First-principles data

When the reaction H2O(g) + CH3* → OH* + CH4(g) (exchange with a surface group; the molecule's H atom bonds to the surface group's C atom, and the rest of the molecule stays on the surface) at a surface In atom on otherwise bare InN(11-20) (co-adsorbed H on an adjacent N, slab supercell with 1.40 nm² surface area per side) is calculated with transition-state theory on HSE06-D3(BJ)//r²SCAN+rVV10 (remark: not checked against measurements), the common logarithm of the barrier-crossing frequency per free site, in s⁻¹, from the gas at 1 Torr and 400 °C is 1.7, the common logarithm of the barrier-crossing frequency per free site, in s⁻¹, from the gas at 1 Torr and 550 °C is 1.6, the common logarithm of the barrier-crossing frequency per free site, in s⁻¹, from the gas at 1 Torr and 700 °C is 1.6, the base-10 logarithm of the rate constant (s⁻¹) at 400 °C, with the adsorbed state as the initial state is 3.2, the base-10 logarithm of the rate constant (s⁻¹) at 550 °C, with the adsorbed state as the initial state is 4.9 and the base-10 logarithm of the rate constant (s⁻¹) at 700 °C, with the adsorbed state as the initial state is 6.0. When a Ta-on-Al substitution in α-Al2O3 (total magnetic moment 3 μB for q = -1 and 2 μB for q = -2) is calculated with HISS (remark: one vibration describes it poorly; from an extrapolated curve; such barriers missed their lab check, and real ones can be far lower), the electron capture barrier from Marcus theory (initial charge state -1) is 0.31 eV. When CF3C(O)2CHC(CF3)O adsorbed on the Ir (100) facet is calculated with optB88-vdW//rev-vdW-DF2 (remark: the same calculation in rev-vdW-DF2 missed its lab check), the E_form using H2O, CH4, HF and H2 gases as references is 8.43 eV. When one impact of a neutral 35 eV Ar atom on bare Si0.5Ge0.5(100), with buckled dimers (p(2×2)) (incident along the normal, on a line that passes 0.80 Å from Ge at the top and 1.81 Å from Ge 1.5 Å below the top, slab at 0 K) is calculated with r²SCAN molecular dynamics (remark: not checked against measurements; one trajectory, not a mean), the reflected Ar kinetic energy is 3.64 eV, the Ar energy retention on reflection is 10.4 %, the angle of reflection θ_r of Ar relative to the normal is 18 degrees and the Ar scattering angle on reflection (0 = undeflected) is 162 degrees. We ran rev-vdW-DF2 on the step RuF5* → RuF4* + F* on Si-precovered CsCl-type RuSi(110) (Ru/Si termination, 14.4 Si nm⁻²) (0.97 nm² surface supercell) (remark: this method missed its lab check on clean surfaces' barriers; no saddle was found on the path; the clean surface's value is doubtful; further bonds break past the saddle) and found that its change in energy of the proposed path's highest point on going from the clean to the covered surface, both measured from the gas is -1.68 eV. When an m-Hf0.5Zr0.5O2 (111) slab in vacuum (P21/c, 6 cation layers) (Hf and Zr in alternate planes, bare, doped with 1 Ti for Hf per 49 Å² cell, dopants in the middle layers) is calculated with r²SCAN+rVV10 (remark: not checked against measurements), the solution energy E_sol referenced to rutile-phase TiO2 and monoclinic HfO2 is 0.314 eV per Ti and the size of the change in the vacuum-level discontinuity caused by doping is 0.21 eV. We ran HSE06 on r²SCAN geometries on a Ga atom (neighbours O at 1.87, 1.94, 1.99, 2.02 and 2.07 Å; nearest metal Ga at 2.86 Å; 1.95 Å from the defect) at an O vacancy with one H 2.5 Å away (charge 0; as H on metal; the missing O was bonded to 1 In and 3 Ga; the metals nearest to the vacant site are Ga at 1.8 Å, Ga at 2.0 Å, Ga at 2.3 Å, In at 2.6 Å and Ga at 3.2 Å) in non-crystalline In-Ga oxide of metal composition In:Ga = 1:2 (remark: a learned potential made the glass; this form is never the stable one in HSE06) and found that its N_s↑ − N_s↓ in the atom's PAW sphere is 0.011 electrons, its p-electron spin moment of the atom within its PAW sphere is 0.017 electrons and its on-site d spin population (PAW sphere) is 0.009 electrons. When the complex formed by a F-on-O substitution and a Ge-on-Y substitution in cubic Y2O3 (#206) (charge -1, spin 1/2, on the Y site with 6 O at a mean 2.28 Å, about C1 symmetry, nucleus: F with 3 Y at 2.20 to 2.38 Å, part of the defect, 2.93 Å from the atom with the most spin) is calculated with PBEsol on HSE06 geometries (remark: in a test radical the isotropic part was over 25% off the all-electron value), the isotropic ¹⁹F hyperfine coupling constant is -15.9 MHz and the ¹⁹F dipolar hyperfine coupling T (A∥ = A_iso + 2T) is -2.65 MHz. When an N atom (bonded to 2 C and Si, and to W of the surface) of intact adsorbed trimethyl(pyrrolidino)silane on pristine tungsten (110) substrate (at a coverage of 0.88/nm²) is calculated with PBEsol ΔSCF on r²SCAN+rVV10 geometries (remark: its lab check passed, but had no case like this), the binding energy of the N 1s photoemission line (zero at the Fermi level, calibrated using one measured line) is 399.45 eV. When In on C's site in NbC (Fm-3m) (rich limits set by the pure elements or spontaneous vacancies, ignoring other compounds) is calculated with optB86b-vdW on r²SCAN geometries (remark: not checked against measurements), the solution energy of In under Nb-rich conditions, relative to bulk In is 6.69 eV and the solution energy of In under C-rich conditions, relative to bulk In is 6.81 eV. We ran DFT (PBEsol) on Pd_3 on clean distorted-cubic TaN(100) (most stable configuration found, no reaction with the surface) (remark: the same calculation in r2SCAN+rVV10 missed its lab check; a soft, vacancy-free slab, unlike the real crystal) and found that its average adatom–adatom binding energy per atom of the cluster, isolated-adatom reference (positive = attractive) is 0.36 eV, its adatom detachment energy (one atom, final state an isolated adatom) is 0.60 eV, its energy per atom above the bulk-metal reference is 0.73 eV and its average energy per atom needed to remove all atoms of the cluster from the surface to vacuum as free atoms is 3.72 eV. We ran PBEsol ΔSCF on r²SCAN+rVV10 geometries on a C atom (bonded to 2 H, C and Ga; C-C 1.52 Å, C-Ga 2.00 Å) of intact adsorbed GaEt3 on pristine cobalt (0001) substrate (at a coverage of 1.19/nm²) (remark: not checked against measurements; at best metastable, as a reacted form is lower) and found that its core-level C 1s binding-energy shift (relative to C bonded to 2 H, C and Ga in gaseous GaEt3, after adding the adsorbate-free surface's work function) is -1.19 eV. We ran HSE06 on r²SCAN geometries on a Ga atom (bonded to 4 O at 1.78 to 1.88 Å) in amorphous In-Ga-Zn oxide (In:Ga:Zn = 3:1:1) (defect-free, quenched sample 6) (remark: such values missed their lab check; a learned potential made the glass) and found that its ⁷¹Ga quadrupole coupling C_Q (eQV_zz/h) is 13.4 MHz. When IrSi (#62) (MnP prototype, b < a < c setting, pure shear stress on (100) along [010], other strains free to relax) is calculated with r2SCAN meta-GGA, the modulus of rigidity at low strain is 103 GPa. We ran r²SCAN+rVV10 on HfO2:Ti (Pca2₁, Ti on 12.5% of cation sites) (on a (111) polar-phase template at -2% epitaxial strain, in its own energetically favored orientation, one Hf28Ti4O64 quasirandom configuration) and found that its average effective coordination number of Ti is 6.4, its average bond length of Ti is 2.019 Å, its average effective coordination number of Hf is 6.8, its average bond length of Hf is 2.113 Å, its average effective coordination number of O is 3.4 and its average bond length of O is 2.097 Å. We ran ωB97X-D3(BJ) on gaseous SeMe(NEt2)⁻ (doublet, in loosely held pieces, anion of: (diethylamido)(methyl)selenium) and found that its ZPVE is 4.687 eV. We ran PBEsol on rescaled r²SCAN geometries on a freestanding 1.1 nm (100) film of CoSi (#198) (20 atomic planes, top and bottom Co/Si-terminated and truncated 0.87 Å above the next Co/Si plane, ordered Cl adatoms on the top face at a coverage of 5.2 nm⁻², 300 K, in-plane transport along the better-conducting <100> axis) (remark: not checked against measurements; functionals differ widely on its moments) and found that its ballistic conductance per unit width is 3.71 G₀/nm, its Sharvin conductance per unit area is 0.262 ×10¹⁵ S/m², its area-normalized ballistic conductance relative to bulk is 3.46, its (σ/τ)/(σ/τ)_bulk at equal constant τ is 2.44 and its ballistic conductance normalised by that of the bare film for the same transport direction is 0.738. We ran CCSD(T)//ωB97X-D3(BJ) on the gas-phase dissociation Mo(C4H6)(CO)2 → Mo(C4H6)(CO) + CO (ligand: butadiene) (remark: not checked against measurements) and found that its BDE(0 K) is 1.83 eV. We ran r²SCAN+rVV10 with HSE06 band edges on a Pb-on-Cd substitution in ordered Mg0.75Cd0.25Te (#215) (atomically ordered alloy) and found that its minimum stable charge state is 0.00 e. When interstitial Na in C (Fd-3m) (charge +1) is calculated with r²SCAN + T-matrix (remark: not checked against measurements), the lowest phonon scattering resonance frequency (sharp or broad) from phase-shift analysis is 12 THz. We ran optB86b-vdW on r²SCAN geometries on vacancy-assisted Cd migration in MoN (#62) (substituting for Mo, with an Mo vacancy partner, cell setting b < c < a) (remark: not checked against measurements; the perfect host can distort, which makes this less sure; a structure wasn't relaxed in its final electronic state) and found that its E_b(solute–vacancy), with E_b > 0 for attraction is 0.68 eV. When vacancy-assisted Cr migration in Ti2AlN (#194) (Al-site substitutional–vacancy pair, vacancy also on the Al site) is calculated with PBEsol on r²SCAN geometries (remark: not checked against measurements), the E_b(solute–vacancy), with E_b > 0 for attraction is -0.04 eV. When NiCl adsorbed on Ni-terminated δ-Ni2Si(100) (axes b < a < c) precovered with 13.4 Si per nm² (1.05 nm² cell) is calculated with r²SCAN+rVV10//rev-vdW-DF2 (remark: the same calculation in rev-vdW-DF2 missed its lab check on clean surfaces), the E_form (ref. Ni(s), HCl(g), H2(g)) is -1.19 eV and the adsorption energy relative to that on the clean surface (positive = destabilized) is 0.26 eV. We ran DD-RSH-CAM on a Mo-on-Mg substitution in ordered Mg0.5Zn0.5Se (#115) (atomically ordered alloy) and found that its upper limit of the stable charge-state range is 2 e and its minimum stable charge state is -1 e. When a C atom (in C2H6GaN; bonded to 3 H and N; one of 2 alike) of the adsorbed product of the step O-Ga(NMe2)2* + H → O-Ga(NMe2)* + HNMe2 (earlier: Ga(NMe2)3 monomer binds at O-H and loses NMe2 as HNMe2) on hydroxylated α-cristobalite SiO2(101) (single silanols, 4.9 OH/nm²) (at a coverage of 0.61/nm²) is calculated with HSE06 ΔSCF on r²SCAN+rVV10 geometries (remark: not checked against measurements; the product may have lower forms), the core-level C 1s binding-energy shift (relative to C bonded to 3 H and N in gaseous Ga(NMe2)3) is 0.18 eV. We ran HSE06-D3(BJ)//r²SCAN+rVV10 on the reaction Hf* + 4 F* + N2H4(g) → Hf vacancy + HfF4(N2H4)(g) at a top Hf atom (originally bonded to 6 F) on (100)-oriented HfF4 surface (surface unit cell of 1.52 nm²) (remark: not checked against measurements) and found that its overall reaction energy per atom removed is 2.19 eV. When an O atom (bonded to 4 In; 2.74 Å from the defect) at an O vacancy (charge +2; the missing O was bonded to 3 In; nearest metals In at 2.0 Å, In at 2.5 Å, In at 3.4 Å, In at 3.5 Å and In at 3.7 Å) in non-crystalline In-Zn oxide of metal composition In:Zn = 2:1 is calculated with r2SCAN meta-GGA (remark: not checked against measurements; a learned potential made the glass; without the cell's charged background, about 0.2 eV higher per unit of positive charge; with the core hole its sign may differ), the initial-state O 1s core-level binding energy shift relative to the O average in the defect-free film is 0.35 eV and the change in the atom's initial-state O 1s binding energy on introducing the defect is 0.20 eV. We ran r2SCAN meta-GGA on tetragonal (P42/nmc) HfO2 with La on 3.12% of the cation sites and P on 3.12% of the cation sites (stress-free, one quasi-random Hf30LaPO64 cell) (remark: not checked against measurements; the tetragonal cell is distorted, and is tetragonal only on average) and found that its orientationally averaged ε_∞ is 4.64. When phosphorus occupying an indium lattice site near the interface of Al2O3 on In-terminated InP(001) (3.0 Å into the InP from interface 1, the upper cation-terminated (001) face of InP against Al2O3, site bonded to 4 P) is calculated with r2SCAN meta-GGA (remark: one site in one model; a metastable level in HSE06; includes a wider rearrangement of the stack; the same calculation in HSE06 missed its lab check), the E(+2/+1) − E_V, with E_V of InP is 0.59 eV. We ran transition-state theory on rev-vdW-DF2//r²SCAN+rVV10 on the reaction H2S → SH* + H* (dissociative adsorption) on bare GaAs(110) facet (surface cell area 1.35 nm²) (remark: r2SCAN+rVV10 missed its lab check on barriers) and found that its common logarithm of the barrier-crossing frequency per free site, in s⁻¹, from the gas at 1 Torr and 100 °C is -1.0, its common logarithm of the barrier-crossing frequency per free site, in s⁻¹, from the gas at 1 Torr and 200 °C is -0.3, its common logarithm of the barrier-crossing frequency per free site, in s⁻¹, from the gas at 1 Torr and 300 °C is 0.1, its common logarithm of the barrier-crossing frequency per free site, in s⁻¹, from the gas at 1 Torr and 400 °C is 0.4, its base-10 logarithm of the rate constant (s⁻¹) at 100 °C, with the adsorbed state as the initial state is 0.7 and its base-10 logarithm of the rate constant (s⁻¹) at 200 °C, with the adsorbed state as the initial state is 3.3. We ran LDA on r²SCAN+rVV10 geometries on an m-ZrO2 (-111) slab in vacuum (P21/c, 6 cation layers) (2 H2O adsorbed on each face and 2 Gd for Zr with 1 V_O, all per 44 Å² cell, dopants in the first cation plane at a face) (remark: the same calculation in r2SCAN+rVV10 missed its lab check) and found that its ΔE_seg with respect to the film centre (negative favours segregation) is -0.853 eV per Gd. We ran harmonic transition-state theory on r²SCAN+rVV10//rev-vdW-DF2 on the reaction Ru(tmm)(CO)3* → Ru(tmm)(CO)2* + CO* on Ru(10-15) precovered with 8.9 O per nm² (1.69 nm² cell, tmm: trimethylenemethane) (remark: the same calculation in rev-vdW-DF2 missed its lab check on clean surfaces' barriers; the layer has a lower arrangement that the search missed; the barrier may be far too high, as the path may not begin at the reactant's lowest pose; the layer rearranges into a higher form than its reference, and a lower one may exist; the search may have missed a lower arrangement of the layer; may be too fast, as any rise to the separated fragments isn't counted) and found that its log₁₀ of the reaction probability per gas-surface collision at 300 °C, without blocking by the layer is 0.0.